rev-vdW-DF2//r2SCAN+rVV10 gives S atom adsorbed on the amorphous HfO2 surface at 6.7 OH/nm² (0.84 adsorbates per nm²) (remark: not checked against measurements; one small patch, and a learned potential made the glass; a bond of the surface opens) an adsorption energy (negative if bound) of -2.26 eV.
ωB97M-V//r2SCAN+rVV10 gives O3 on bare, buckled-dimer Si0.5Ge0.5(100) with p(2×2) periodicity (molecularly adsorbed at 0.82 per nm²) (remark: the same calculation in r2SCAN+rVV10 missed its lab check; one random arrangement of the alloy; at best metastable, as a reacted form is lower in r2SCAN+rVV10) an adsorption energy (negative if bound) of -4.84 eV.
r2SCAN+rVV10//rev-vdW-DF2 gives SiCl4 adsorbed on Si-terminated tetragonal MoSi2(112) precovered with 12.1 O per nm² (1.24 nm² cell) (remark: the same calculation in rev-vdW-DF2 missed its lab check on clean surfaces; the surface itself rearranges; the layer has a lower arrangement that the search missed; may include a further rebuilding of the surface) an adsorption energy (negative if bound) of -0.57 eV and a change in adsorption energy from the clean surface (positive if weaker) of -0.15 eV.
r2SCAN+rVV10 gives ZrCl4 on α-cristobalite SiO2(101) with 4.9 F/nm² (molecularly adsorbed at 0.61 per nm²) (remark: not checked against measurements) an adsorption energy (negative if bound) of -0.48 eV.
r2SCAN+rVV10//rev-vdW-DF2 gives ZnF2 on Rh(111) (remark: the same calculation in rev-vdW-DF2 missed its lab check; some starts fell apart, so it may be short-lived; the slab's lower magnetic state isn't used) an adsorption energy (negative if bound) of -1.68 eV and a formation energy (against Zn(s), HF(g) and H2(g)) of -1.10 eV.
r2SCAN+rVV10 predicts that SbH3 adsorbed on the hydroxylated (0001) surface of α-Al2O3, with 15.3 bridging OH groups per nm² (molecularly adsorbed at 0.73 per nm²) (remark: not checked against measurements) has an adsorption energy (negative if bound) of -0.41 eV.
r2SCAN+rVV10//rev-vdW-DF2 gives O2 on the (0001) surface of ruthenium precovered with 2.9 C2H5 species per nm² (1.02 nm² surface supercell) (remark: the same calculation in rev-vdW-DF2 missed its lab check on clean surfaces; an adsorbed state may be short-lived; it may split as it lands; the search may have missed a lower arrangement of the layer) an adsorption energy (negative if bound) of -2.19 eV.
RPA@PBEsol//r2SCAN+rVV10 predicts that BCl3 on an unpassivated Si(100) wafer surface, p(2×2) with buckled dimers (molecularly adsorbed at 0.85 per nm²) (remark: not checked against measurements; at best metastable, as a reacted form is lower in r2SCAN+rVV10) has an adsorption energy (negative if bound) of -0.89 eV.
r2SCAN+rVV10 gives SiH3(NiPr2) on unpassivated, bare Ni(111) (molecularly adsorbed at 1.20 per nm²) (remark: this method missed its lab check; at best metastable, as a reacted form is lower in r2SCAN+rVV10) an adsorption energy (negative if bound) of -0.94 eV.
rev-vdW-DF2 predicts that SiH3N(CH3)2 on Mo(110) (remark: this method missed its lab check; some starts fell apart, so it may be short-lived) has an adsorption energy (negative if bound) of -3.00 eV and a formation energy (against CH4(g), NH3(g), SiH4(g) and H2(g)) of -1.38 eV.
RPBE-D3//r2SCAN+rVV10 gives Hf(NMe2)4 adsorbed on bare anatase TiO2(101) (molecularly adsorbed at 0.52 per nm²) (remark: not checked against measurements; partly dissociated, with a bond stretched by over 18%) an adsorption energy (negative if bound) of -2.78 eV.
r2SCAN+rVV10//rev-vdW-DF2 gives SiFI3 on the silicon-terminated (021) surface of C49-phase TiSi2 (lattice parameters a < c < b) (remark: the same calculation in rev-vdW-DF2 missed its lab check; some starts fell apart, so it may be short-lived) an adsorption energy (negative if bound) of -0.58 eV and a formation energy (against HF(g), SiH4(g), HI(g) and H2(g)) of -3.90 eV.